[r2SCAN+U] Ni5GeO4(BO3)2 [Pnma, #62], (010) facet: ionization potential (IP) = 5.34 eV
[DFT (r2SCAN)] L12 YAl3 [Pm-3m], (211) surface: E_vac − E_F = 3.79 eV
[DFT (r2SCAN)] HgGaSbTe [R3m, #160]: phonon mean free path at 50% cumulative lattice thermal conductivity at 300 K (BTE, r2SCAN) = 15.7 nm, τ_4ph⁻¹/τ_tot⁻¹ for heat-carrying modes (r2SCAN-BTE, T = 300 K) = 26.9 %
[r2SCAN+U] Na2FeF5 [C2/c]: total magnetic moment per atom = 0.00 Bohr magnetons per atom
[r2SCAN+U] Fe2GeO5 [P-1, #2], (001) facet: ionization potential (IP) = 6.84 eV
[r2SCAN, for the best-conducting or the mean polarisation] Zr4Cd2O [C2/m, #12]: energy of the lowest-lying plasmon mode for the most conducting or the mean polarization = 14.87 eV
[DFT (r2SCAN)] ScGaO3 [P6_3cm, #185]: r2SCAN Boltzmann-transport lattice thermal conductivity κ_l along the best-conducting direction at 300 K = 13.27 W m⁻¹ K⁻¹, r2SCAN gain in phonon thermal conductivity at 300 K with all elements monoisotopic = 2.07 %
[r2SCAN+rVV10] Mg2Zr5O12 [P-1, #2], (111) facet: ionization potential (IP) = 6.86 eV
[HSE06, on the structure from r2SCAN] ZnHfO3 [R-3c]: HSE06 electronic dielectric constant = 4.09
[the Boltzmann equation for a metal (r2SCAN, scaled by Ziman's formula, with PBEsol's spin-orbit correction)] Sc4GeTe3 [Cmmm, #65]: ρ_ph(77 K) from Ziman's resistivity formula = 5.31 μΩ cm
[DFT (r2SCAN)] Ta2MnAl3 [P63/mmc], (20-21) surface: E_vac − E_F = 4.29 eV
[DFT (r2SCAN)] BaTi2Nb2O6 [I4/mmm, #139]: total magnetic moment per atom = 0.00 Bohr magnetons per atom
[DFT (r2SCAN)] NbSbO5 [C2/c, #15]: high-frequency dielectric constant ε_∞ (r2SCAN) = 4.84
[DFT (r2SCAN)] Li2MgSi [P-43m, #215]: D_calc = 1.72 g/cm^3, E_compound − E_competing phases = 7 meV/atom, cohesive energy = 2.66 eV atom⁻¹
[DFT (r2SCAN)] ordered Mg0.6Hg0.4Se [C2, #5]: hydrostatic charge constant (d_h) = 0.0 pC/N, minimum principal strain per unit electric field along the polar axis = -4.4 pC/N, maximum shear-mode piezoelectric charge coefficient = 10.7 pC/N, highest piezoelectric coupling k² for thickness-shear vibration = 2.7 %, figure of merit for sensing in a substrate-clamped film = 2.7 GV/m
[DFT (r2SCAN)] Ca2Nb2O7 [P-1, #2]: r2SCAN Boltzmann-transport lattice thermal conductivity κ_l along the best-conducting direction at 300 K = 3.02 W m⁻¹ K⁻¹
[r2SCAN+rVV10] ZnGa2GeN4 [I-42m, #121], (112) facet (remark: may be polar): γ_surf = 2.75 J/m2
[r2SCAN+DMFT at 600 K with a fixed double counting] Sc2ZrCo9 [R-3m, #166] (remark: with mostly assumed scattering): κ_e(600 K) from paramagnetic DMFT = 19.3 W m⁻¹ K⁻¹
[r2SCAN+rVV10] BiRhTe [P2_13, #198]: G = 61 GPa, Young modulus = 155 GPa
[DFT (r2SCAN)] Y3SiN2 [Pmma, #51], no spin: cell volume per atom = 17.6 Å³ per atom
[DFT (r2SCAN)] Ag2HgGeSe4 [I-42m]: total magnetic moment per atom = 0.00 Bohr magnetons per atom
[TASK] CuGa3P2Se2 [P-4m2, #115]: theoretical band-gap energy = 1.32 eV
[DFT (r2SCAN)] BaLa2Sc2O7 [P4_2/mnm, #136]: ΔH_f = -3.69 eV atom⁻¹
[hybrid DFT (HSE06)] Dy2TeSe2 [Pnma, #62] (remark: 4f levels left out): theoretical minimum direct band gap = 0.88 eV, bandgap calculated with spin–orbit coupling (SOC) = 0.72 eV
[DFT (r2SCAN)] CuAu-ordered Ga0.5Al0.5As: D_calc = 4.48 g/cm^3, E_compound − E_competing phases = 4 meV/atom, cohesive energy = 3.58 eV atom⁻¹
[r2SCAN+rVV10] BaAg2GeS4 [I-42m, #121]: frequency of the highest optical mode at q = 0 neglecting LO–TO splitting = 394 1/cm, position of the strongest IR band = 394 1/cm, fraction of the total IR intensity in the strongest line = 31 %, integrated intensity of the strongest infrared band = 647 km/mol per formula unit, volume-normalised total infrared band strength = 11.05 km/mol per Å³
[DFT (r2SCAN)] PdCd2Ga [P6_3/mmc, #194]: theoretical band-gap energy = 0.00 eV
[strained cells' levels (r2SCAN, without spin-orbit coupling)] CuBSeS [Cc]: electron DP constant = 2.9 eV
[Boltzmann equation in r2SCAN+rVV10] Ag2ZnSnTe4 [I-4, #82]: off-diagonal share of the lattice thermal conductivity at 300 K from r2SCAN Boltzmann transport = 5.88 %, anisotropy factor κ_lat(max)/κ_lat(min) at T = 300 K from the BTE with the r2SCAN meta-GGA = 1.04, lowest principal lattice thermal conductivity at 300 K from the phonon Boltzmann equation with r2SCAN force constants = 1.41 W m⁻¹ K⁻¹, average frequency-normalised phonon linewidth at 300 K (Boltzmann transport, r2SCAN) = 4.30 %, r²SCAN+rVV10 κ_l,avg at T = 300 K = 1.46 W m⁻¹ K⁻¹
[r2SCAN+rVV10] YCd4 [I4/m, #87]: cell volume per atom = 22.6 Å³ per atom
[DFT (r2SCAN)] ordered ScMg0.5Zn1.5 [P4/mmm, #123], (110) facet: E_vac − E_F = 3.79 eV
[DFT-PBEsol] DyMoC2 [Pnma]: G = 115 GPa, Young modulus = 293 GPa